Calculated properties

Compound & Symmetry & System & Functional & Remark & Result \\
\hline
rhombohedral Bi2Se3 & R-3m & self-trapped hole & r2SCAN+rVV10 & no self-trapped carrier was found & polaron binding energy 0.00 eV \\
orthorhombic Rb₂CuBr₃ & Pnma & (001) surface, outermost layer Rb, subsurface Br, from the bulk band edges & r2SCAN+rVV10 & - & E_vac − E_CBM 0.77 eV \\
orthorhombic Y₂Co₂Cu & Immm & (101) surface, outermost layer half a plane of Cu, subsurface Y & r2SCAN meta-GGA & - & outward relaxation of surface Cu atoms relative to the slab center -0.26 Å \\
tetragonal CZTSe (Cu₂ZnSnSe₄) & I4̄2m & (101) surface, outermost layer half a plane of Zn, subsurface Se & r2SCAN meta-GGA & - & γ_avg 0.51 J m-2; mean surface stress (fxx + fyy)/2 (tension positive) -0.2 N/m \\
4H-silicon carbide & P6₃mc & Ca substituting for C, site 2b at 1/3 2/3 0.44 & r2SCAN with HSE06 band edges & - & unpaired-spin count for q = +4 0.00; unpaired-spin count for q = +3 1; unpaired-spin count for q = +2 0.00; unpaired-spin count for q = -1 1; unpaired-spin count for q = -2 0.00 \\
Cu2HgSiTe3S & Cm & La on Hg's site & r2SCAN+rVV10 with HSE06 band edges & - & (+/0) charge transition level above the VBM 0.78 eV; (+/0) charge transition level below the CBM 0.01 eV \\
orthorhombic SrCaPd₂Zn & Imm2 & (011) surface, outermost layer Pd, subsurface Sr & r2SCAN meta-GGA & - & WF 2.78 eV \\
Ba2MgGa2P4 & C2/m & interstitial H, in the growth that favours it most & r2SCAN with HSE06 band edges & further charges may be stable & ΔEf(q = +1) with the Fermi energy at the VBM 0.34 eV; ΔEf(q = -1) with the Fermi energy at the VBM 2.11 eV \\